Computed values

Ir (iridium) by PBEsol + Boltzmann transport with electron-phonon scattering (remark: the same calculation in r2SCAN missed its lab check on Hall coefficients for a constant mean free path) → 295 K ordinary Hall coeff. (low field, − for electrons, + for holes) 0.405 ×10⁻¹⁰ m³/C, lattice-scattering-limited Hall mobility at 295 K 9.5 cm²/(V s)
TiSb2 (titanium diantimonide) (space group I4/mcm), after r2SCAN structural relaxation by r2SCAN with spin–orbit coupling + Boltzmann transport with a constant relaxation time (remark: the same calculation in r2SCAN missed its lab check on Hall coefficients for a constant mean free path) → ordinary low-field Hall coefficient R_H for B ∥ a at 295 K (negative for electrons) -53.4 ×10⁻¹⁰ m³/C, low-field ordinary R_H (295 K, H ∥ c) 41.2 ×10⁻¹⁰ m³/C, orientationally averaged weak-field ordinary Hall coefficient at 295 K -21.9 ×10⁻¹⁰ m³/C
PdCu4 (space group P42/m), r2SCAN structure by r2SCAN + Boltzmann transport with a constant mean free path (remark: this method missed its lab check; the bands' parts of the mean Hall coefficient nearly cancel, so unequal scattering could change even its sign) → ordinary low-field Hall coefficient R_H for B ∥ a at 295 K (negative for electrons) -1.29 ×10⁻¹⁰ m³/C, low-field ordinary R_H (295 K, H ∥ c) 1.89 ×10⁻¹⁰ m³/C, orientationally averaged weak-field ordinary Hall coefficient at 295 K -0.233 ×10⁻¹⁰ m³/C
Ba1 Ge2 Mg2 (space group I4/mmm), after r2SCAN structural relaxation by HSE06 + Boltzmann transport with a constant mean free path (remark: the same calculation in r2SCAN missed its lab check; the mean Hall coefficient's sign depends on the scattering that is assumed) → ordinary low-field Hall coefficient R_H for B ∥ a at 295 K (negative for electrons) 7.50 ×10⁻¹⁰ m³/C, low-field ordinary R_H (295 K, H ∥ c) -11.5 ×10⁻¹⁰ m³/C, orientationally averaged weak-field ordinary Hall coefficient at 295 K 1.15 ×10⁻¹⁰ m³/C
Ba4 Bi3 (space group I-43d), after r2SCAN structural relaxation by HSE06 + Boltzmann transport with a constant relaxation time (remark: the same calculation in r2SCAN missed its lab check on Hall coefficients for a constant mean free path; without dispersion, so weakly bound layers or chains may lie too far apart) → 295 K ordinary Hall coeff. (low field, − for electrons, + for holes) 48.9 ×10⁻¹⁰ m³/C
V3B4 (space group Immm), r2SCAN structure, axes a < b < c by PBEsol + Boltzmann transport with a constant mean free path (remark: the same calculation in r2SCAN missed its lab check) → ordinary low-field Hall coefficient R_H for B ∥ a at 295 K (negative for electrons) -2.33 ×10⁻¹⁰ m³/C, ordinary low-field Hall coefficient R_H for B ∥ b at 295 K (negative for electrons) -0.618 ×10⁻¹⁰ m³/C, low-field ordinary R_H (295 K, H ∥ c) -1.32 ×10⁻¹⁰ m³/C, orientationally averaged weak-field ordinary Hall coefficient at 295 K -1.42 ×10⁻¹⁰ m³/C
Al3 Zr4 (space group P6/mmm), after r2SCAN structural relaxation by r2SCAN with spin–orbit coupling + Boltzmann transport with a constant mean free path (remark: the same calculation in r2SCAN missed its lab check; may not be converged) → ordinary low-field Hall coefficient R_H for B ∥ a at 295 K (negative for electrons) 1.24 ×10⁻¹⁰ m³/C, low-field ordinary R_H (295 K, H ∥ c) 6.82 ×10⁻¹⁰ m³/C, orientationally averaged weak-field ordinary Hall coefficient at 295 K 3.10 ×10⁻¹⁰ m³/C
Ge2 La1 Pt2 (space group P21/c), crystal structure from r²SCAN, cell edges b, c, a in order of increasing length by HSE06 + Boltzmann transport with a constant relaxation time (remark: the same calculation in r2SCAN missed its lab check on Hall coefficients for a constant mean free path; so anisotropic that a polycrystal's value can lie far from the mean) → orientationally averaged weak-field ordinary Hall coefficient at 295 K 0.309 ×10⁻¹⁰ m³/C
stannite Cu2ZnGeTe4, after r2SCAN structural relaxation by r2SCAN with spin–orbit coupling + Boltzmann transport with a constant mean free path (remark: the same calculation in r2SCAN missed its lab check; without dispersion, so weakly bound layers or chains may lie too far apart; its Fermi surface is small, so slight doping could change this greatly; it has a gap, or nearly one, in some functional, so may be no metal; a component's sign depends on the scattering that is assumed) → ordinary low-field Hall coefficient R_H for B ∥ a at 295 K (negative for electrons) -70.4 ×10⁻¹⁰ m³/C, low-field ordinary R_H (295 K, H ∥ c) -136 ×10⁻¹⁰ m³/C, orientationally averaged weak-field ordinary Hall coefficient at 295 K -92.3 ×10⁻¹⁰ m³/C
Al8 Cu4 Lu1 (space group I4/mmm), after r2SCAN structural relaxation by LAK + Boltzmann transport with a constant mean free path (remark: the same calculation in r2SCAN missed its lab check; a component's sign depends on the scattering that is assumed) → ordinary low-field Hall coefficient R_H for B ∥ a at 295 K (negative for electrons) 2.01 ×10⁻¹⁰ m³/C, low-field ordinary R_H (295 K, H ∥ c) -1.10 ×10⁻¹⁰ m³/C, orientationally averaged weak-field ordinary Hall coefficient at 295 K 0.976 ×10⁻¹⁰ m³/C
Ge2 La1 Pd2 (space group I4/mmm), after r2SCAN structural relaxation by LAK + Boltzmann transport with a constant relaxation time (remark: the same calculation in r2SCAN missed its lab check on Hall coefficients for a constant mean free path) → ordinary low-field Hall coefficient R_H for B ∥ a at 295 K (negative for electrons) 1.94 ×10⁻¹⁰ m³/C, low-field ordinary R_H (295 K, H ∥ c) -1.90 ×10⁻¹⁰ m³/C, orientationally averaged weak-field ordinary Hall coefficient at 295 K 0.659 ×10⁻¹⁰ m³/C
Ge1 I1 La1 (space group P-3m1), after r2SCAN structural relaxation by r2SCAN + Boltzmann transport with a constant mean free path (remark: this method missed its lab check; without dispersion, so weakly bound layers or chains may lie too far apart; so anisotropic that a polycrystal's value can lie far from the mean; numerically unsure, as it hardly conducts in one direction) → ordinary low-field Hall coefficient R_H for B ∥ a at 295 K (negative for electrons) -31.1 ×10⁻¹⁰ m³/C, low-field ordinary R_H (295 K, H ∥ c) -16.8 ×10⁻¹⁰ m³/C, orientationally averaged weak-field ordinary Hall coefficient at 295 K -26.3 ×10⁻¹⁰ m³/C